DFT results

Task: estimate the r²SCAN+rVV10 result for C8H20N6O4S2 (space group P-1).
Answer: EFG Vzz (S) 21.4 ×10²¹ V/m², asymmetry parameter of the electric field gradient at S 0.02, absolute value of eQV_zz/h at the sulfur nucleus 35.9 MHz and highest nuclear quadrupole resonance frequency of sulfur 17.9 MHz

Task: estimate the r2SCAN meta-GGA result for ZnNi6Mo (space group Pmm2).
Answer: volume 11 A^3/atom

Task: estimate the r²SCAN+rVV10 shifted to the HSE06 gap result for Hg2K2Te2S (space group C2/m).
Answer: theoretical absorption onset relative to the band gap 0.24 eV, direct-transition absorption onset at α = 10 × 10⁴ cm⁻¹ 1.79 eV, direct-transition absorption coefficient α(589 nm) 17 per μm and theoretical maximum power conversion efficiency of a 0.5 μm thick solar cell from direct absorption 25.3 %

Task: estimate the r2SCAN meta-GGA result for argyrodite Li6O5PBr.
Answer: ⟨q_Bader⟩(Li) 0.90 e, ⟨q_Bader⟩(P) 3.86 e, ⟨q_Bader⟩(O) -1.67 e and ⟨q_Bader⟩(Br) -0.89 e

Q: What does r2SCAN meta-GGA give for V3Ge (space group P4/mmm)?
A: The N(EF) is 0.90 per eV per atom.

Q: What does r²SCAN+rVV10 give for CaPbInCl5 (space group C2/c)?
A: The formation enthalpy is -1.8 eV/atom.

Q: What does r2SCAN meta-GGA give for Ga2RuSc5 (space group Pbam)?
A: The mean Bader basin volume V_Bader of Sc is 12.7 Å³, the mean Bader basin volume V_Bader of Ru is 34.0 Å³ and the mean Bader basin volume V_Bader of Ga is 30.2 Å³.

Task: estimate the r2SCAN meta-GGA result for ordered Hf0.25Ti0.75Fe (space group P4/mmm).
Answer: formation enthalpy -0.2 eV/atom

Q: What does r2SCAN meta-GGA give for Ga2Au2SrBa (space group P-3m1)?
A: The modulus of rigidity is 15.4 GPa, the elastic modulus (E) is 41.9 GPa, the Poisson's ratio ν is 0.36, the mass per unit volume is 7.83 g/cm3, the bulk modulus −V(∂P/∂V) is 45.7 GPa and the A^U is 0.45.

Task: estimate the r2SCAN meta-GGA result for HfMg14Ca (space group P4/mmm).
Answer: n(Hf 5d) per atom summed over filled states 4.0 and DOS-weighted average of E − EF over occupied Hf 5d states -1.16 eV

Q: What does r2SCAN meta-GGA give for FeMn2GeN (space group P4/mmm)?
A: The ⟨q_Bader⟩(Mn) is 0.88 e, the ⟨q_Bader⟩(Fe) is 0.64 e, the ⟨q_Bader⟩(Ge) is -0.78 e and the ⟨q_Bader⟩(N) is -1.62 e.

Task: estimate the r2SCAN meta-GGA result for Ir2V4CN (space group P-3m1).
Answer: ε2^inter(3 eV) 18 and ε2^inter(5 eV) 11

Task: estimate the r²SCAN+rVV10 result for In6IBr5 (space group C2/m).
Answer: first-neighbor distance r(In–Br) 3.09 Å and first-neighbor distance r(In–I) 3.38 Å

Task: estimate the r2SCAN meta-GGA result for Ga3Ni2Ba (space group Cmcm).
Answer: L* 75, colour parameter a* 2, color parameter b* 0.00 and CIELAB chroma C* 2

Q: What does r2SCAN meta-GGA give for Cs2SeF6 (space group P-3m1)?
A: The in-plane (ab) hole effective mass is 11 m₀.

Q: What does r²SCAN+rVV10 give for C10H16CdN6NiO2 (space group C2/c)?
A: The stiffness matrix element C46 is 2.0 GPa.

Task: estimate the r2SCAN meta-GGA result for SrGe2 (space group R-3m).
Answer: modulus of rigidity 36.1 GPa, elastic modulus (E) 87.8 GPa, Poisson's ratio ν 0.22, mass per unit volume 4.96 g/cm3, bulk modulus −V(∂P/∂V) 51.5 GPa and A^U 0.51

Task: estimate the HSE06 hybrid DFT result for C7H12O2 (space group P21).
Answer: theoretical VBM–CBM gap 6.7 eV

Task: estimate the r2SCAN meta-GGA result for Pt9Y2La (space group R-3m).
Answer: modulus of rigidity 63.1 GPa, elastic modulus (E) 170 GPa, Poisson's ratio ν 0.35, mass per unit volume 15.4 g/cm3, bulk modulus −V(∂P/∂V) 185 GPa and A^U 0.49

Q: What does r²SCAN+rVV10 give for PtCuTe4 (space group P2/m)?
A: The energy width ΔE of the hyperbolic window is 0.00 eV and the average interband ε₂ between 800 and 2500 nm is 55.

Task: estimate the r2SCAN meta-GGA result for Y3La (space group P63/mmc).
Answer: EFG Vzz (La) 4.15 ×10²¹ V/m², asymmetry parameter of the electric field gradient at La 0.00, absolute value of eQV_zz/h at the lanthanum nucleus 20.7 MHz, highest nuclear quadrupole resonance frequency of lanthanum 4.43 MHz, EFG Vzz (Y) -1.37 ×10²¹ V/m² and asymmetry parameter of the electric field gradient at Y 0.86

Task: estimate the r2SCAN meta-GGA result for Rh2HoSi2 (space group I4/mmm).
Answer: energy width ΔE of the hyperbolic window 0.00 eV and average interband ε₂ between 800 and 2500 nm 32

Q: What does r²SCAN+rVV10 give for ZnMnBaP (space group P4/nmm)?
A: The unscreened plasma frequency is 2.42 eV, the √⟨v_F²⟩ is 3.46 ×10⁵ m/s, the λ × ρ0 is 33.1 ×10⁻¹⁶ Ω m², the min. plasma freq. is 1.26 eV, the largest principal plasma frequency is 2.82 eV and the product of resistivity and electron mean free path along the most favourable axis is 26.1 ×10⁻¹⁶ Ω m².

Q: What does r2SCAN meta-GGA give for CrZnMg2N4 (space group I-42m)?
A: The ⟨q_Bader⟩(Mg) is 1.70 e, the ⟨q_Bader⟩(Zn) is 1.11 e, the ⟨q_Bader⟩(Cr) is 1.87 e and the ⟨q_Bader⟩(N) is -1.60 e.

Task: estimate the r2SCAN meta-GGA result for WPaCsO6 (space group Imma).
Answer: energy separation ΔE to the next valence band 0.04 eV

Task: estimate the r2SCAN meta-GGA result for Ca2Cu7Zn3 (space group P2/m).
Answer: orbital-resolved DOS at EF for Ca 3d (eV⁻¹ per Ca atom) 0.59, orbital-resolved DOS at EF for Cu 3d (eV⁻¹ per Cu atom) 0.10 and orbital-resolved DOS at EF for Zn 3d (eV⁻¹ per Zn atom) 0.010

Q: What does HSE06 hybrid DFT give for Na5NiO2S (space group P4/mmm)?
A: The theoretical VBM–CBM gap is 2.8 eV.

Q: What does r2SCAN meta-GGA give for Au2AgPd3 (space group Cmmm)?
A: The unscreened Drude plasma frequency ħω_p is 6.07 eV, the lowest bare plasma energy over all polarisations is 5.71 eV, the negative of the ratio of the real to the imaginary part of the permittivity at 633 nm is 0.44, the solar energy absorption of an opaque layer is 35 %, the luminous transmittance T_lum for a 10 nm thin film is 30 % and the energy width ΔE of the hyperbolic window is 0.00 eV.

Q: What does r2SCAN meta-GGA give for Al2Ir2FeCrTi2 (space group P-4m2)?
A: The stiffness matrix element C11 is 347 GPa, the stiffness matrix element C12 is 73.4 GPa, the stiffness matrix element C13 is 134 GPa, the stiffness matrix element C33 is 285 GPa, the stiffness matrix element C44 is 138 GPa and the stiffness matrix element C66 is 72.3 GPa.

Q: What does r2SCAN meta-GGA give for Y12Co5Al (space group Immm)?
A: The ⟨q_Bader⟩(Co) is -2.03 e and the ⟨q_Bader⟩(Al) is -2.44 e.

Q: What does r2SCAN meta-GGA give for AuNi3La2As4 (space group P-4m2)?
A: The theoretical VBM–CBM gap is 0.0 eV.

Q: What does r2SCAN meta-GGA give for AgPt4Ba2Ge3 (space group P-4m2)?
A: The ρλ product along the least favorable axis is 32.3 ×10⁻¹⁶ Ω m².